Computed values

[r2SCAN+U] CuIn2TiO6 (P1): D_calc = 6.33 g cm⁻³, energy above the convex hull of competing phases = 85 meV atom⁻¹
[r2SCAN+rVV10] Tl6HgO4 (P-3m1): D_calc = 10.05 g cm⁻³, energy above the convex hull of competing phases = 32 meV atom⁻¹, energy of cohesion = 3.03 eV/atom
[r²SCAN] BaFe2OSe2 (Pmmn): D_calc = 5.16 g cm⁻³, energy above the convex hull of competing phases = 25 meV atom⁻¹, energy of cohesion = 4.61 eV/atom
[r²SCAN] Si2OF6 (R-3): D_calc = 2.46 g cm⁻³, energy above the convex hull of competing phases = 2 meV atom⁻¹, energy of cohesion = 5.26 eV/atom